Calculated properties

Task: estimate the rev-vdW-DF2 result for the band of the bend of SiH bonded to three Si (8 modes per cell) beside the reacting site before the step GaCl3(g) → GaCl2* + Cl* (at two bonded surface atoms (bare Si and bare Si)) on otherwise H-covered Si(110) (1.3 nm² cell) (remark: not checked against measurements).
Answer: per-cell infrared absorption intensity for light polarized normal to the surface 4.6 km/mol

Task: estimate the GGA-PBEsol result for the band of the rock of NH2 bonded to two Si (one mode per cell) at the reacting site after the step N-MoF5* + NH3 → N-MoF4(NH2)* + HF (earlier: MoF6 binds at N-H and loses F as HF; one surface proton had also moved) on β-Si3N4(0001) with NH2 and NH coverages of 6.0 and 6.0 nm⁻² (computational cell 1.5 nm² in area) (remark: not checked against measurements; the product may have lower forms; less sure, as it couples to atoms that were held).
Answer: per-cell infrared absorption intensity for light polarized normal to the surface 5.6 km/mol

Task: estimate the rev-vdW-DF2 result for the band of the Hf-Cl stretch of Cl bonded to Hf (mixed with the skeletal bend at Ge bonded to four O; the lower in wavenumber of 2 such; one mode per cell) at the reacting site after the step Ge-O-H* + HfCl4 → Ge-O-HfCl3* + HCl (earlier: GeCl4 binds at O-H and loses Cl as HCl, then H2O replaces the grafted group's Cl with OH, releasing HCl (three times)) on Q³ α-cristobalite SiO2(101) surface (4.9 SiOH nm⁻²) (computational cell 1.6 nm² in area) (remark: not checked against measurements; the product may have lower forms; less sure, as it couples to atoms that were held).
Answer: per-cell infrared absorption intensity for light polarized normal to the surface 12 km/mol

Task: estimate the GGA-PBEsol result for the band of the antisymmetric deformation of CH3 bonded to O (2 modes per cell) at the reacting site before the step OMe* → H2C=O* + H* (earlier: OMe is adsorbed alone) on bare ruthenium (0001) substrate (computational cell 1.0 nm² in area) (remark: not checked against measurements).
Answer: per-cell infrared absorption intensity for light polarized normal to the surface 0.0 km/mol

Task: estimate the GGA-PBEsol result for the band of the La-O stretch of O bonded to Hf and three La (the higher in wavenumber of 2 such; one mode per cell) at the reacting site after the step O-H* + O-HfCl3* → (O)2HfCl2* + HCl (earlier: HfCl4 binds at O-H and loses Cl as HCl) on hydroxylated hexagonal La2O3(0001) at a coverage of 10.0 OH per nm² (computational cell 1.2 nm² in area) (remark: not checked against measurements; one of several forms of this termination; the product may have lower forms; less sure, as it couples to atoms that were held; rough, from few k-points).
Answer: infrared band strength per cell, summed over the two in-plane axes 280 km/mol

Q: What does GGA-PBEsol give for the band of the bend of OH bonded to Ga and In (the 2nd highest in wavenumber of 3 such; one mode per cell) at the reacting site before the step O-H* + AlMe3 → O-AlMe2* + CH4 on a-InGaZnO4 surface at a coverage of 6.9 OH/nm² (computational cell 1.2 nm² in area) (remark: not checked against measurements; one small patch, and a learned potential made the glass)?
A: The per-cell infrared absorption intensity for light polarized normal to the surface is 7.9 km/mol.

Task: estimate the GGA-PBEsol result for the band of the antisymmetric C-F stretch of CF bonded to C and two F (the higher in wavenumber of 2 such; one mode per cell) at the reacting site after the step OH* + CF3COOH → O2CCF3* + H2O on hydroxylated m-HfO2(-111) surface (OH coverage: 2.3 nm⁻² terminal, 2.3 nm⁻² bridging) (computational cell 1.3 nm² in area) (remark: not checked against measurements; the product may have lower forms).
Answer: per-cell infrared absorption intensity for light polarized normal to the surface 120 km/mol